DFT results

According to r2SCAN+rVV10, ZnBe2Se3 (zinc beryllium selenide) (Imm2, #44) has a formation energy of -0.89 eV per atom.
According to r2SCAN+rVV10, LuIn3Se6 (lutetium indium selenide) (R3, #146) (without spin polarization) has a formation energy of -0.98 eV per atom.
According to r2SCAN meta-GGA, Li3Ag2AuGa4Al2O12 (C2/m) has a formation energy of -2.04 eV per atom.
At the DFT-LDA level, Ti2BC (Cmcm, #63) shows a formation energy of -0.92 eV per atom.
At the r2SCAN meta-GGA level, Cs2AuSi (cesium gold silicide) (I-42m, #121) shows a formation energy of -0.21 eV per atom.
At the r2SCAN meta-GGA level, sodium peroxide (R-3m, #166) shows a formation energy of -0.81 eV per atom. In the lab, Na2O2 (P-62m) shows a formation enthalpy of -510.9 kJ/mol (298 K).
At the r2SCAN+U level, CuSiO3 (P2/m) shows a formation energy of -2.15 eV per atom.
At the r2SCAN meta-GGA level, Rb8K6Si4Te3F24 (R-3m, #166) shows a formation energy of -2.98 eV per atom.